First-principles data

Formula, Symmetry, Theory, Remark, Bulk modulus [GPa]
MgSc4PtCu2, R-3m, PET-OMat-S (machine-learned potential), -, 80
CsRbAu2S4, P4/m, DFT (r2SCAN), -, 27
Ta2Nb4VN7, P-6m2, SevenNet-0 (machine-learned potential), -, 326
Sc4Mn4Pb3Si, I4mm, DFT (r2SCAN), -, 78
Ru5Pt2, Immm, PET-MAD-S 1.6 (machine-learned potential), -, 265
Ta2MoWS8, Pmm2, HSE06+D3(BJ), -, 72
Zr2MoAu, P4/mmm, DFT-PBEsol, -, 155
FeRuCo8Cu6, Fmmm, SevenNet-0 (machine-learned potential), -, 180
LaAuGaAl2, Imm2, PET-OMat-S (machine-learned potential), -, 81
ScHfP2, R-3m, PET-MAD-S 1.6 (machine-learned potential), -, 113
SrLa2Cu4Ag2, Amm2, PET-OMAD-S (machine-learned potential), doubtful: it relaxed to a cell whose proportions differ from the given one's by over 8%, 55
Ni2BiSbP2, P21, PET-OMat-S (machine-learned potential), -, 104